Calculated properties

gas-phase reaction InCl2(iPr-amd) → InCl2 + iPr-amd, iPr-amd: N,N'-diisopropylacetamidinato | a collision-limit estimate on PBE0-D3(BJ) (remark: not checked against measurements) | upper bound on log10(k∞/s⁻¹) at 200 °C: -17.2 | upper bound on log10(k∞/s⁻¹) at 300 °C: -10.6 | upper bound on log10(k∞/s⁻¹) at 400 °C: -6.0